First-principles data

PBE run on monoclinic PtFe3 (space group P2/m) finished: formation energy = -0.06 eV per atom
PBE run on trigonal W4Mo3N7 (space group P3m1) (remark: doubtful: it includes the strain energy of another functional's geometry) finished: formation energy = -0.20 eV per atom
SCAN run on monoclinic Cd2SSe (space group Pm) (remark: doubtful: it includes the strain energy of another functional's geometry) finished: formation energy = -0.73 eV per atom
PBE run on monoclinic In2Ga3P2As3 (space group Cm) (remark: doubtful: it includes the strain energy of another functional's geometry) finished: formation energy = -0.29 eV per atom
LDA run on Cr3TlB4 (space group Pmmm) finished: formation energy = -0.19 eV per atom
MACE-MPA-0 (machine-learned potential) run on monoclinic IrPt7Si8 (space group Pm) finished: formation energy = -0.70 eV per atom
PET-OMat-S (machine-learned potential) run on monoclinic TaNbWSi6 (space group P2) finished: formation energy = -0.43 eV per atom
LDA run on Pb2HfTiO6 (space group P4/mmm) (remark: doubtful: it includes the strain energy of another functional's geometry) finished: formation energy = -2.82 eV per atom
LDA run on tetragonal Mn2GaAlPb2 (space group P4mm) (remark: doubtful: it includes the strain energy of another functional's geometry) finished: formation energy = 0.20 eV per atom
AM05 run on rhombohedral Zr2VWMn4 (space group R-3m) (remark: doubtful: it includes the strain energy of another functional's geometry) finished: formation energy = -0.09 eV per atom
MACE-MPA-0 (machine-learned potential) run on monoclinic InGaO3 (space group C2/m) finished: formation energy = -1.78 eV per atom
LDA run on tetragonal GaScN2 (space group P4/mmm) (remark: doubtful: it includes the strain energy of another functional's geometry) finished: formation energy = -1.27 eV per atom
PET-MAD-S 1.6 (machine-learned potential) run on B1 germanium carbide finished: formation energy = 1.26 eV per atom
PBE run on monoclinic SbP5As6 (space group Cm) finished: formation energy = 0.06 eV per atom
PBEsol run on Sr2WO5 (space group C2/m) finished: formation energy = -2.66 eV per atom
PET-OMat-S (machine-learned potential) run on orthorhombic Pb3S2Te (space group Cmmm) finished: formation energy = -0.45 eV per atom
PBE run on tetragonal Hf3TiO8 (space group I-42m) finished: formation energy = -3.40 eV per atom
PET-OMAD-S (machine-learned potential) run on tetragonal In5P4As (space group I-4m2) finished: formation energy = -0.20 eV per atom
PBE run on orthorhombic SrNbO3 (space group Cmcm) (remark: doubtful: it includes the strain energy of another functional's geometry) finished: formation energy = -2.66 eV per atom
vdW-DF-cx run on orthorhombic Hf2NbN3 (space group Immm) finished: formation energy = -1.93 eV per atom
PBE+U run on tetragonal EuNi4P2 (space group P42/mnm) finished: formation energy = -0.63 eV per atom
PBE run on hexagonal NaLiS2 (space group P-6m2) (remark: doubtful: it includes the strain energy of another functional's geometry) finished: formation energy = -0.85 eV per atom
MACE-MPA-0 (machine-learned potential) run on Y2Sc2AlN5 (space group R3m) finished: formation energy = -1.61 eV per atom
PET-OMAD-S (machine-learned potential) run on HfZrSe2Te2 (space group P2/m) (remark: doubtful: it includes the strain energy of another functional's geometry) finished: formation energy = -1.09 eV per atom